DFT results

[r²SCAN] underdense amorphous InGaZnO4 of density 5.53 g/cm³, H atom (neighbours Ga at 1.55 Å (which has 3 O); nearest O at 2.73 and 2.74 Å) at an O vacancy holding one H (charge 0; as H on metal; the missing O was bonded to 2 In and 1 Ga; nearest metals Ga at 1.7 Å, In at 2.6 Å, Ga at 2.9 Å, Zn at 3.2 Å and Ga at 3.5 Å) (remark: a learned potential made the glass; it may ionize in a larger cell; this form is never the stable one in HSE06): s-orbital spin population in the atom's PAW sphere = 0.004 electrons
[LAK on r2SCAN geometries] amorphous In-Ga-Zn oxide (In:Ga:Zn = 1:3:6), Zn atom (neighbours O at 1.93, 2.07 and 2.17 Å; H at 1.59 Å; nearest metal Ga at 2.72 Å; 1.59 Å from the defect) at an O vacancy holding one H (charge 0; as H on metal; the missing O was bonded to 1 Ga and 2 Zn; nearest metals Ga at 1.7 Å, Zn at 1.8 Å, Zn at 2.2 Å, Zn at 2.6 Å and Ga at 3.2 Å) (remark: a learned potential made the glass; this form is never the stable one in HSE06): s-orbital spin population in the atom's PAW sphere = -0.008 electrons, l = 1 projected spin population in the atom's PAW augmentation sphere = 0.016 electrons, local d spin magnetization in the PAW sphere = 0.030 electrons
[LAK on r2SCAN geometries] amorphous InZnO_x (In/Zn = 1/3), In atom (neighbours O at 2.14, 2.15, 2.16, 2.18, 2.39 and 2.46 Å; H at 2.13 Å; nearest metal Zn at 2.99 Å; 2.13 Å from the defect) at interstitial H (charge 0; as H on metal; nearest metals Zn at 1.7 Å, Zn at 1.9 Å, In at 2.1 Å, In at 2.7 Å and Zn at 3.1 Å) (remark: a learned potential made the glass; the structure isn't a minimum in HSE06; this form is never the stable one in HSE06): s-orbital spin population in the atom's PAW sphere = -0.004 electrons, l = 1 projected spin population in the atom's PAW augmentation sphere = 0.003 electrons, local d spin magnetization in the PAW sphere = 0.007 electrons
[r²SCAN] amorphous multicomponent oxide with In, Ga and Zn cations in a mole ratio of 1:1:2, Ga atom (neighbours O at 1.85, 1.85 and 1.86 Å; nearest metal Ga at 3.10 Å; 1.73 Å from the defect) with the most spin in its sphere at an O vacancy (charge +1; the missing O was bonded to 1 In, 1 Ga and 2 Zn; nearest metals Ga at 1.7 Å, Zn at 2.2 Å, In at 2.4 Å, Zn at 2.9 Å and Ga at 3.2 Å) (remark: a learned potential made the glass; this form is never the stable one in HSE06): s-orbital spin population in the atom's PAW sphere = 0.082 electrons, l = 1 projected spin population in the atom's PAW augmentation sphere = 0.102 electrons, local d spin magnetization in the PAW sphere = 0.007 electrons
[r²SCAN] amorphous InGaO_x (In/Ga = 1/2), In atom (neighbours O at 2.08, 2.09, 2.14, 2.17, 2.21 and 2.34 Å; nearest metal Ga at 2.85 Å; 5.03 Å from the defect) at an O vacancy (charge +1; the missing O was bonded to 1 In and 3 Ga; nearest metals Ga at 1.8 Å, Ga at 1.8 Å, Ga at 2.3 Å, In at 2.8 Å and Ga at 3.1 Å) (remark: a learned potential made the glass; this form is never the stable one in HSE06): s-orbital spin population in the atom's PAW sphere = 0.004 electrons, l = 1 projected spin population in the atom's PAW augmentation sphere = 0.001 electrons, local d spin magnetization in the PAW sphere = 0.001 electrons
[r²SCAN] amorphous Ga2O3, H atom (neighbours Ga at 1.69 Å (which has 4 O), Ga at 1.93 Å (3 O), Ga at 2.06 Å (3 O); nearest O at 2.42 and 2.46 Å) at an O vacancy holding one H (charge 0; as H on metal; the missing O was bonded to 3 Ga; nearest metals Ga at 1.6 Å, Ga at 1.8 Å, Ga at 2.0 Å, Ga at 3.2 Å and Ga at 3.4 Å) (remark: a learned potential made the glass; this form is never the stable one in HSE06): s-orbital spin population in the atom's PAW sphere = 0.037 electrons
[r²SCAN] amorphous GaZnO_x (Ga/Zn = 5/1), Ga atom (neighbours O at 1.88, 1.88, 2.03 and 2.06 Å; nearest metal Ga at 2.85 Å; 2.18 Å from the defect) with the most spin in its sphere at an O vacancy holding two H (charge +1; as one H on metal and a hydroxyl; the missing O was bonded to 3 Ga; nearest metals Ga at 1.8 Å, Ga at 1.9 Å, Ga at 2.3 Å, Zn at 2.8 Å and Ga at 3.0 Å) (remark: a learned potential made the glass; this form is never the stable one in HSE06): s-orbital spin population in the atom's PAW sphere = 0.146 electrons, l = 1 projected spin population in the atom's PAW augmentation sphere = 0.107 electrons, local d spin magnetization in the PAW sphere = 0.006 electrons
[HSE06 on r2SCAN geometries] amorphous Ga-Zn oxide (Ga:Zn = 1:1), O atom (neighbours Ga at 1.85 Å (which has 4 O), Zn at 1.94 Å (3 O), Zn at 2.02 Å (4 O), Zn at 2.09 Å (3 O); 2.77 Å from the defect) at an O vacancy (charge +1; the missing O was bonded to 4 Zn; nearest metals Zn at 1.9 Å, Zn at 1.9 Å, Zn at 2.1 Å, Zn at 2.8 Å and Ga at 3.3 Å) (remark: a learned potential made the glass; this form is never the stable one in HSE06): s-orbital spin population in the atom's PAW sphere = 0.009 electrons, l = 1 projected spin population in the atom's PAW augmentation sphere = 0.059 electrons